Task: estimate the DFT (r2SCAN) result for the H-vacancy pair (H_i–V_O) in monoclinic IGZO (InGaZnO4) [#10] (cations ordered, O site, first shell of 3 In + 1 Zn with mean distance 2.12 Å, m_tot = 1 μB at q = +2 and 0 μB at q = +1, metastable (not lowest-energy) state at q = +1) (remark: one charge is never the lowest (negative U); the pair isn't bound at some charges).
Answer: mass-weighted displacement ΔQ between the charge states (+2/+1) 7.03 amu^½ Å and largest displacement of an atom between the charge states (+2/+1) 0.78 Å

Task: estimate the hybrid DFT (HSE06) result for a vacancy of Ga in beta-Ga2O3 [C2/m] (on the Ga site with 4 O neighbours at a mean 1.84 Å, net spin 1 μB at charge 0 and 2 μB at charge -1, in a metastable form at charge 0) (remark: one charge is never the lowest (negative U); may be a broken-symmetry spin state).
Answer: mass-weighted displacement ΔQ between the charge states (0/-1) 2.61 amu^½ Å and largest displacement of an atom between the charge states (0/-1) 0.23 Å